N_O near the a-HfO2/a-InGaZn4O7 interface (0.8 Å from interface 2 in a-InGaZn4O7, coordinated by 1 Hf, 1 In and 2 Zn) was studied in DFT-r2SCAN (remark: one site in one model; the glass itself may hold the carrier; includes a wider rearrangement of the stack; not converged with the cell's size; the same calculation in HSE06 missed its lab check), where its (+5/+4) charge transition level above the a-InGaZn4O7 VBM equals 0.49 eV and its (+4/-1) charge transition level above the a-InGaZn4O7 VBM equals 1.17 eV. Within r²SCAN on r²SCAN+rVV10 geometries, a C atom (bonded to H, 2 C and Ir; one of 7 alike) of intact adsorbed (1,5-cyclooctadiene)(ethylcyclopentadienyl)iridium on Ir(111)-(2×2) with 0.25 ML of O in fcc sites (at a coverage of 0.98/nm²) (remark: the hole is probably overscreened in this small cell; a charge-transfer final state, so the main line may lie higher) is found to have a final-state partial charge on C from Bader analysis, including the charge of the core hole of -1.14 e and a gain in QTAIM electron population of the adsorbate due to the core hole (exaggerates the charge transfer) of 0.55. A W atom (bonded to 6 F, and to 2 O of the surface) of intact adsorbed WF6 on hydroxylated monoclinic ZrO2(-111) surface (4.5 bridging OH/nm²) (at a coverage of 0.75/nm²) was studied in r²SCAN ΔSCF on r²SCAN+rVV10 geometries (remark: not checked against measurements; a bond of the surface opens; less sure for a transition metal in a compound), where its initial-state W 4f7/2 chemical shift referenced to W bonded to 6 F atoms in the free WF6 molecule equals -1.61 eV. Mg on Hf's site next to Zr on Hf's site in monoclinic HfO2 (P21/c) (charge -2) was studied in DFT-r2SCAN (remark: such values missed their lab check), where its defect-induced change in the 1s binding energy of one oxygen atom 3.1 Å from the center of the defect (initial-state model, relative to the perfect crystal) equals -0.90 eV, its defect-induced change in the 1s binding energy of one oxygen atom 3.3 Å from the center of the defect (initial-state model, relative to the perfect crystal) equals -0.87 eV, its defect-induced change in the 1s binding energy of one oxygen atom 3.7 Å from the center of the defect (initial-state model, relative to the perfect crystal) equals -0.81 eV, its defect-induced change in the 1s binding energy of one oxygen atom 3.8 Å from the center of the defect (initial-state model, relative to the perfect crystal) equals -0.36 eV, its initial-state O 1s core-level binding-energy shift relative to the perfect crystal (single atom 4.1 Å from the defect center, lower value of the 2 inequivalent sites at that distance) equals -0.67 eV and its initial-state chemical shift of the oxygen 1s binding energy, referenced to the perfect lattice, for the atom with the higher value of 2 distinct kinds lying 4.1 Å from the centre of the defect equals -0.39 eV. the aqueous cleavage of the Si-C bond of Si(OH)2F-CH2SiH3 (a cluster model of SiC or SiCO) by water (helped by NH3) (3 further explicit waters, etchant at 1 mol/L, associative path) was studied in B3LYP-D4/C-PCM (remark: this method missed its lab check), where its Gibbs free energy increase at 25 °C between the two points that define the ωB97M-V barrier equals 141.9 kJ/mol. An In atom (bonded to 5 O at 2.12 to 2.22 Å) in indium gallium oxide (amorphous, 1 In per 1 Ga) (defect-free, melt-quenched sample 5) was studied in DFT-r2SCAN (remark: such values missed their lab check, which had only other elements; a learned potential made the glass), where its ¹¹⁵In quadrupole coupling C_Q (eQV_zz/h) equals 202 MHz and its asymmetry parameter of the nuclear quadrupole interaction equals 0.51. The band of the antisymmetric C-H stretch of CH3 bonded to Si (6 modes per cell) at the reacting site after the step SiMe3(NMe2) → SiMe3* + NMe2* on bare (110) facet of InP (cell area 1.5 nm²) was studied in DFT-PBEsol (remark: not checked against measurements; the product may have lower forms), where its infrared band strength per cell for out-of-plane polarisation equals 6.4 km/mol. Within DD-RSH-CAM, a lithium atom occupying an aluminum lattice site in Al1 Ga1 Sb2 (P-4m2, No. 115) (ordered alloy) is found to have a nearest-neighbor Li-Sb distance (charge state -1) of 2.58 Å, an off-center distance of the Li dopant, charge state -1 of 0.01 Å, a nearest-neighbor Li-Sb distance (charge state -2) of 2.57 Å and an off-center distance of the Li dopant, charge state -2 of 0.03 Å.